At the MACE-MPA-0+D3(BJ) (machine-learned potential) level, SrAl2HfO6 (R32, no. 155) shows a formation energy from the elements of -3.26 eV per atom.